Simulation summary

Formula  System  Functional  Remark  Result
amorphous SiO2/amorphous InGaZnO4 heterostructure  O atom (bonded to 1 Si at 1.60 Å and 1 In at 2.01 Å with an angle of 136°; 1.5 Å from the defect's centre; 1.1 Å into the amorphous SiO2 from the interface) at interstitial H (charge +1; at the interface) in a stack  r2SCAN ΔSCF on HSE06 geometries  atoms' shifts narrowly missed their lab check; one small model of the interface; includes a wider rearrangement of the stack  O 1s chemical shift relative to the same atom in the absence of the defect 1.28 eV
monoclinic HfO2(001)/amorphous SiO2 stack  O atom (bonded to 2 Hf at 1.92 to 1.94 Å with an angle of 154°; 0.6 Å into the monoclinic HfO2 from the interface) in a stack  PBEsol ΔSCF on HSE06 geometries  atoms' shifts narrowly missed their lab check; one small model of the interface  O 1s core-level shift relative to the mean binding energy inside the monoclinic HfO2 -0.62 eV; initial-state part of the O 1s shift (relative to the mean line inside the monoclinic HfO2) -0.71 eV; final-state (screening) part of the O 1s shift (relative to the mean line inside the monoclinic HfO2) 0.09 eV
amorphous 1:1:4 indium-gallium-zinc oxide  O atom (of those within 4 Å) whose 1s level changes most at interstitial H (charge -1)  LAK ΔSCF on r2SCAN geometries  not checked against measurements; a learned potential made the glass; without the cell's charged background, about 0.2 eV higher per unit of positive charge; some sites include a lasting rearrangement of the glass; most sites probably have a lower form  O 1s core-level shift (CLS) averaged over 16 sites and referenced to the mean O binding energy in the defect-free film -0.39 eV; lowest O 1s core-level shift among 16 sites, relative to the mean O 1s binding energy of the defect-free film -1.09 eV; O 1s binding energy minus its mean over O atoms in the defect-free film, highest of 16 sites 0.86 eV; O 1s core-level shift (CLS) from the mean O 1s binding energy of the defect-free film, averaged over the 3 sites with 1 In and 2 Zn nearest neighbours -0.93 eV; O 1s core-level shift (CLS) from the mean O 1s binding energy of the defect-free film, averaged over the 3 sites with 1 In and 3 Zn nearest neighbours -0.61 eV
amorphous InGaZnO4 (cooled at 270 K/ps)  O atom (of those within 4 Å) whose 1s level changes most at an O vacancy holding one H (charge -1; with two electrons trapped on metals)  LAK ΔSCF on r2SCAN geometries  not checked against measurements; a learned potential made the glass; without the cell's charged background, about 0.2 eV higher per unit of positive charge; most sites may ionize in a larger cell; some sites aren't minima in HSE06; most sites include a lasting rearrangement of the glass; most sites are probably less stable than at charge +1  O 1s core-level shift (CLS) averaged over 22 sites and referenced to the mean O binding energy in the defect-free film -0.35 eV; lowest O 1s core-level shift among 22 sites, relative to the mean O 1s binding energy of the defect-free film -1.54 eV; O 1s binding energy minus its mean over O atoms in the defect-free film, highest of 22 sites 0.78 eV; O 1s core-level shift (CLS) from the mean O 1s binding energy of the defect-free film, averaged over the 3 sites with 1 In and 2 Ga nearest neighbours -0.05 eV; avg. ΔBE(O 1s) (3 sites bonded to 1 In + 1 Ga + 1 Zn, vs. mean O BE of the defect-free film) -0.37 eV